When a neutral Ca vacancy in Ca2ZrPd9 (space group P4/mmm) (24-atom cell, from the pure elements) is calculated with r2SCAN meta-GGA, the formation energy is 3.89 eV.